polar orthorhombic Hf0.5Zr0.5O2 (space group Pca2_1) with 3.12% of the cations replaced by La and 1.56% of the anions replaced by H, stress-free, one quasi-random Zr16Hf15LaO63H cell, single domain, axis 1 the long one and 3 along the polarization as counted from fluorite | LDA (remark: not checked against measurements) | piezoelectric stress coefficient e33 -1.64 C/m2 | piezoelectric stress coefficient e31 -1.24 C/m2 | piezoelectric stress coefficient e32 -1.51 C/m2 | piezoelectric stress coefficient e15 -0.17 C/m2 | piezoelectric stress coefficient e24 0.70 C/m2